First-principles data

When the LaFCl + Cl channel of gas-phase LaFCl2 dissociation is calculated with B2GP-PLYP-D3(BJ)//ωB97X-D3(BJ) (remark: not checked against measurements), the D_0 is 5.28 eV.
When the reaction N-H* + Ru(EtCp)2 → N-Ru(EtCp)* + EtCpH (Ru(EtCp)2 = bis(ethylcyclopentadienyl)ruthenium) at a full inhibitor layer of acetic acid (bound by AcOH + NH2* → C2H3O2* + NH3; 4.3 per nm²), less one molecule per cell, on amorphous Si3N4 with surface densities of 4.3 NH2 and 4.3 NH per nm² (1.16 nm² supercell) is calculated with rev-vdW-DF2//r²SCAN+rVV10 (remark: not checked against measurements; its edge-sharing tetrahedra may be unusually reactive; one patch of a glass that a learned potential made; the separated products may be too high; the slab has a lower form), the reaction energy from the separated reactants to the separated products is 2.57 eV.
When the Σ5 (210)[001] symmetric tilt grain boundary in fcc Cu (loaded normal to the GB at 0 K, lateral dimensions fixed, 30-site bicrystal, minimum width 3.6 Å, GB spacing 12 Å, 520 eV cutoff, strain relative to the clean bicrystal length, tension positive) is calculated with RPBE, the normal stress σ at a strain of 0% is -0.1 GPa, the normal stress σ at a strain of 3% is 3.8 GPa, the normal stress σ at a strain of 6% is 7.2 GPa, the normal stress σ at a strain of 9% is 9.7 GPa, the normal stress σ at a strain of 12% is 11.8 GPa and the normal stress σ at a strain of 15% is 13.5 GPa.
We ran CCSD(T)//ωB97X-D3(BJ) on the formation of the IrO2⁺/OH⁻ ion pair in electron collisions with free IrO2(OH) molecules (remark: not checked against measurements; some of this molecule's thresholds have a large triples correction) and found that its Eth (thermochemical, 0 K) is 12.14 eV.
When an O atom (bonded to 2 In and 1 Ga; 3.83 Å from the defect) at interstitial H (charge -1; as H on metal; nearest metals Zn at 1.7 Å, Ga at 1.7 Å, Ga at 3.1 Å, In at 3.4 Å and In at 3.4 Å) in amorphous InGaZnO4 is calculated with HSE06 on r²SCAN geometries (remark: such values missed their lab check; a learned potential made the glass; usually not the lowest form at this charge; includes a lasting rearrangement of the glass), the nuclear quadrupole coupling constant C_Q of ¹⁷O is 5.48 MHz.
When a freestanding HfO2 thin film with (111) orientation and 5 cation layers derived from the R3 bulk structure (indexed on a 5.1 × 5.1 × 5.1 Å cell, with 4 H2O taken up on each face per 44 Å² cell, faces named by its polarization as cut) is calculated with r²SCAN+rVV10 (remark: not checked against measurements; the film left that phase as it relaxed, and what it became depends on the search), the mean cation Bader charge QB in cation layer 1 from the positively polarised surface is 2.66 e, the mean cation Bader charge QB in cation layer 2 from the positively polarised surface is 2.66 e, the mean cation Bader charge QB in cation layer 3 from the positively polarised surface is 2.66 e, the mean cation Bader charge QB in cation layer 4 from the positively polarised surface is 2.66 e and the mean cation Bader charge QB in cation layer 5 from the positively polarised surface is 2.66 e.
We ran PBE0-D3(BJ)//ωB97X-D3(BJ) on the gas-phase oxidative addition Rh(C2H4)Cp + H2O → RhH(C2H4)Cp(OH) (remark: the same calculation in ωB97M-V missed its lab check on transition metals' reaction enthalpies) and found that its ΔHr(T = 298 K) is -15.3 kJ/mol.
When Al-doped rutile TiO2 with 1 Al replacing Ti and 1 interstitial Li per 16 formula units (lowest-energy config. found, stress = 0, SG Cm) is calculated with r²SCAN+rVV10 (remark: not checked against measurements; the rutile cell can't hold a distortion that may lower it), the effective number of nearest neighbors around Al is 6, the maximum displacement d_max of Al from its ideal site is 0.01 Å, the maximum displacement d_max of O from its ideal site is 0.14 Å, the average bond length at the Li sites is 1.939 Å, the shortest Li bond length is 1.814 Å and the effective number of nearest neighbors around Li is 5.
We ran r2SCAN on an extra Si atom adsorbed on the terminating Si layer of MnP-type PdSi(100) (ideal bulk-truncated surface) (remark: not checked against measurements; another, rearranged cut of this plane is lower; this ideal face wouldn't be stable in equilibrium) and found that its ΔEf^eff vs. stoichiometric bulk at 300 °C is -0.88 eV.
We ran r²SCAN ΔSCF on HSE06 geometries on a Si atom (bonded to 4 O at 1.60 to 1.62 Å; 6.0 Å into the amorphous SiO2 from the interface) in a stack of SiO2 on strain-free, (001)-oriented Si0.25Ge0.75 (remark: atoms' shifts narrowly missed their lab check; one small model of the interface; the alloy is an ordered stand-in; the frozen core made Si's shifts 12% too large in test molecules; includes this model's interface dipole) and found that its Si 2p core-level shift with respect to the mean binding energy in the Si0.25Ge0.75 interior is 4.19 eV.
We ran r²SCAN-D4//ωB97X-D3(BJ) on the Nb(OH)2 + O channel of gas-phase NbO(OH)2 dissociation (remark: not checked against measurements) and found that its D_0 is 7.40 eV.
We ran harmonic transition-state theory on rev-vdW-DF2 on the decomposition of chemisorbed or physisorbed AlClF2 to surface-bound AlF2 and Cl on Al/Ni-terminated NiAl(110) (remark: this method missed its lab check on barriers; the saddle has no imaginary mode on a rigid slab) and found that its log10 of the forward rate constant in s⁻¹ at 200 °C is 7.4, its log10 of the forward rate constant in s⁻¹ at 300 °C is 8.4, its log10 of the forward rate constant in s⁻¹ at 400 °C is 9.1, its log10 of the reverse rate coefficient in s⁻¹ per surface site at 300 °C, for unit coverages of the reacting species is 11.4 and its reactive sticking coefficient at 300 °C (log10) is 0.0.
When O in-diffusion at Ni/Si-terminated NiSi(111) (axes b < a < c, the most weakly bound atom of an adsorbed layer of 5.2 O atoms/nm² (4 per cell), with the others left on the surface, from its most stable site up to 2.15 Å deep to that 2.15 to 4.3 Å deep) is calculated with rev-vdW-DF2 + harmonic transition-state theory (remark: not checked against measurements; the layer reconstructs the surface, and other reconstructions may be lower; a lower route may have been missed), the base-10 logarithm of the rate constant in s⁻¹ at 200 °C is -6.0, the base-10 logarithm of the rate constant in s⁻¹ at 300 °C is -2.6 and the base-10 logarithm of the rate constant in s⁻¹ at 400 °C is -0.2.
We ran LAK on r²SCAN geometries on an O atom (bonded to 3 In and 1 Ga; 2.99 Å from the defect) at an O vacancy holding one H (charge -1; as H on metal; the missing O was bonded to 1 In, 1 Ga and 1 Zn; nearest metals Ga at 1.9 Å, Zn at 1.9 Å, In at 2.2 Å, In at 3.5 Å and Ga at 3.5 Å) in a-In–Ga–Zn–O with cation ratio In:Ga:Zn = 2:1:2 (remark: such values missed their lab check; a learned potential made the glass; it may ionize in a larger cell; metals trap two of the electrons, and in HSE06 such forms are almost never as stable as charge +1) and found that its nuclear quadrupole coupling constant C_Q of ¹⁷O is 2.82 MHz.
When the reaction [Zr(O2)(OH)2(H2O)2] + H2O2 ⇌ [Zr(O2)2(H2O)4] in aqueous solution (ligand, in any protonation state: peroxide) is calculated with LC-ωPBE-D3(BJ)/SMD//B3LYP-D4 with no outer waters (remark: not checked against measurements, and ωB97M-V/SMD's mean absolute error on binding constants is 8.1 log units), the decadic logarithm of Keq at 25 °C is -0.1.
We ran rev-vdW-DF2 on the band of the scissor of NH2 bonded to Al (4 modes per cell) at the reacting site before the step N-H* + Hf(NMe2)4 → N-Hf(NMe2)3* + HNMe2 on saturated AlN(10-10) with one Al–NH2 bond per topmost Al and one N–H bond per topmost N (cell area 0.9 nm²) and found that its intensity-weighted band centre (harmonic) is 1520 cm^-1.
We ran ωB97M-V//ωB97X-D3(BJ) on gaseous La(iPrCp) (name: (isopropylcyclopentadienyl)lanthanum) (remark: a ground state's spin is unsure; spin-contaminated; not a one-electron transition, so may not be a spectrum's first strong band) and found that its energy change on relaxation and rearrangement of the cation after vertical ionization is -0.20 eV.
We ran HSE06 on r²SCAN geometries (VASP) on interstitial Na at the (110) antiphase boundary in cubic gallium antimonide (F-43m) (q = +1) (remark: not checked against measurements) and found that its ΔE_seg, most favourable site in the fault, negative values favouring segregation is 0.049 eV and its ΔE_seg (most favorable site near the fault, negative = segregation favored) is -0.053 eV.
When the reaction [C4H9O3P]H* + MoOCl4 → [C4H9O3P]MoOCl3* + HCl at a full inhibitor layer of butylphosphonic acid (bound by BuPO3H2 + OH* → PC4H10O3* + H2O; 3.4 per nm²), less one molecule per cell, on a-SiO2 (4.1 OH/nm²) (1.45 nm² supercell) is calculated with r²SCAN+rVV10 (remark: not checked against measurements; from a constrained structure, not a true saddle; one patch of a glass that a learned potential made; the products lie above the transition state; the slab has a lower form), the energy of the transition state with respect to the separated reactants is -0.04 eV.
When gaseous Se(NMe2)(OH) (name: (dimethylamido)(hydroxo)selenium) is calculated with binary-encounter-Bethe (BEB) theory on Hartree-Fock orbitals with an ωB97M-V threshold (remark: not checked against measurements), the maximum total electron-impact ionization cross section is 13.0 Å² and the incident electron energy at maximum ionization cross section is 76 eV.
When a Ga atom (bonded to 5 O; 3.95 Å from the defect) at an O vacancy (charge +2; the missing O was bonded to 2 In, 1 Ga and 1 Zn; nearest metals Zn at 1.8 Å, Ga at 2.5 Å, In at 2.6 Å, In at 2.7 Å and Zn at 3.5 Å) in a-In–Ga–Zn–O with cation ratio In:Ga:Zn = 4:2:3 is calculated with LAK on r²SCAN geometries (remark: such values missed their lab check; a learned potential made the glass; the structure isn't a minimum in HSE06), the ⁷¹Ga quadrupole coupling C_Q (eQV_zz/h) is 17.4 MHz.
When w-GaN:Yb with Yb at 25% of cation sites (no applied stress, one SQS realization with cell contents Ga36Yb12N48) is calculated with r²SCAN+rVV10, the average Born effective charge of Ga perpendicular to the c axis is 2.69 e, the mean transverse (Born) effective charge Z*T of Ga for displacement and polarization along c is 2.78 e, the average Born effective charge of Yb perpendicular to the c axis is 2.92 e, the mean transverse (Born) effective charge Z*T of Yb for displacement and polarization along c is 3.28 e, the average Born effective charge of N perpendicular to the c axis is -2.75 e and the mean transverse (Born) effective charge Z*T of N for displacement and polarization along c is -2.90 e.
When Hf(OMe)4 adsorbed on Ru(0001), with a full layer of H in fcc hollows (0.99 intact molecules per nm²) is calculated with r²SCAN+rVV10, the shortest adsorbate-surface Hf(ads)···H(surf) contact (non-bonded) is 2.95 Å and the maximum change in Hf–O bond length upon adsorption is 0.017 Å.
When a surface Ru atom (bonded to 6 Al and 4 Ru, and to 2 C and Co of the adsorbate; 0.2 Å above the adsorbate-free surface's top heavy atom) beside intact adsorbed Co(CO)3(NO) on bare (110) face of RuAl (adsorbate coverage of 1.00 per nm²) is calculated with r²SCAN ΔSCF on r²SCAN+rVV10 geometries (remark: its lab check passed, but had no case like this; at best metastable, as a reacted form is lower), the Ru 3d5/2 CLS relative to the substrate component is 0.62 eV, the initial-state component of the Ru 3d5/2 binding energy shift with respect to the substrate line is 0.55 eV and the final-state relaxation term in BE(Ru 3d5/2) − BE(substrate Ru 3d5/2) is 0.07 eV.